{"compound": "K8Ag8Bi7InCl40", "space_group": "No. 2", "system": "(1 1 2) slab", "method": "r2SCAN", "ionisation energy [eV]": 6.37}